DFT results

monoclinic ZrO2 [P21/c], C-N pair (C_O–N_O), charge 0, spin 1/2, on the O site with 4 Zr at a mean 2.21 Å and the O site with 3 Zr at a mean 2.09 Å, about C1 symmetry, nucleus: Zr with 5 O at 2.03 to 2.46 Å, 1 C at 2.13 Å and 1 N at 2.15 Å, 2.15 Å from the atom with the most spin
functional: PBEsol on HSE06 geometries
remark: this charge is never the stable one
⁹¹Zr nuclear quadrupole coupling constant (NQCC): -55.2 MHz
Voronoi atomic spin population ρ: 0.021 electrons

HfZrO4 [Pc], F-Y pair (F_O–Y_Zr), polar orthorhombic phase, Hf and Zr in alternate (001) planes, charge +1, spin 1/2, on the O site with 1 Hf and 2 Zr at a mean 2.11 Å, about C1 symmetry, nucleus: Zr with 7 O at 1.99 to 2.27 Å, 3.11 Å from the atom with the most spin
functional: PBEsol on HSE06 geometries
remark: a lower, rearranged state exists
⁹¹Zr nuclear quadrupole coupling constant (NQCC): 24.9 MHz
Voronoi atomic spin population ρ: -0.004 electrons